When gaseous NiF2 (name: nickel difluoride) is calculated with binary-encounter-Bethe (BEB) theory on Hartree-Fock orbitals with an ωB97M-V threshold (remark: not checked against measurements; Hartree-Fock's electronic state may differ from DFT's), the peak electron-impact total ionization cross section (TICS) is 4.72 Å² and the E(σ_max) for electron-impact ionization is 130 eV. We ran r2SCAN-D4//ωB97X-D3(BJ) on the gas-phase dissociative ionization e⁻ + SiH2(SMe) → SiH2⁺ + SMe + 2 e⁻ (remark: not checked against measurements) and found that its 0 K thermochemical threshold energy is 11.88 eV. We ran harmonic transition-state theory on r2SCAN+rVV10//rev-vdW-DF2 on the elementary step CCHCHCCHCHCH2CO* + * → CCHCHCCHCHCHCO* + H* on Rh(211) (remark: the same calculation in rev-vdW-DF2 missed its lab check on barriers; the slab's lower magnetic state isn't used) and found that its base-10 logarithm of the forward reaction rate constant in s⁻¹ at 200 °C is 6.3, its base-10 logarithm of the forward reaction rate constant in s⁻¹ at 300 °C is 7.5, its base-10 logarithm of the forward reaction rate constant in s⁻¹ at 400 °C is 8.4 and its log10 of the reverse rate constant in s⁻¹ at 300 °C, per site at unit coverages is 4.6. When the MoSi2(110) surface step SiI3OH(a) → SiI2OH(a) + I(a) (tetragonal phase, Mo/Si-terminated) is calculated with optB88-vdW//rev-vdW-DF2 (remark: not checked against measurements), the reaction energy at infinite separation of the adsorbed species is -0.75 eV.